Calculated properties

Formula & Symmetry & System & Functional & Result \\
\hline
monoclinic ordered Hf$_{0.5}$Zr$_{0.5}$SnSe$_4$ & No. 5 & under biaxial strain of -3% in the (010) plane & DFT (PBEsol) & d$_{max}$ from Sn to its first coordination shell 2.556 Å; strain component in the direction normal to (010) 3.115 % \\
orthorhombic Cd$_2$SnMgO$_4$ & No. 25 & under biaxial strain of +0.8% in the (001) plane & DFT (PBE) & d$_{max}$ from Sn to its first coordination shell 2.265 Å; strain component in the direction normal to (001) -1.308 % \\
Pb4SnSeTe4 & Imm2 & +2.4% uniaxial strain along [001] & DFT (PBE) & d$_{max}$ from Sn to its first coordination shell 3.266 Å; mean strain normal to the load axis -0.489 % \\
monoclinic ordered Sn$_{0.5}$Si$_{1.5}$GeC & No. 6 & under biaxial strain of -1.6% in the (010) plane & r2SCAN meta-GGA & d$_{max}$ from Sn to its first coordination shell 2.220 Å; strain component in the direction normal to (010) 0.770 % \\